Task: estimate the EAM (force field) result for FeCoPtNi (space group Pmmm, orthorhombic).
Answer: Hill shear modulus 51.72 GPa and Young's modulus (Voigt–Reuss–Hill average) 142.0 GPa

Task: estimate the PET-OMAD-S (machine-learned potential) result for Li6SiWO8 (space group Pm, monoclinic).
Answer: Hill shear modulus 36.95 GPa, Young's modulus (Voigt–Reuss–Hill average) 93.05 GPa, Hill-averaged Poisson ratio 0.259, polycrystalline P-wave velocity 5.495 km/s, shear sound speed (polycrystalline) 3.133 km/s and θ_D from elastic constants 473.1 K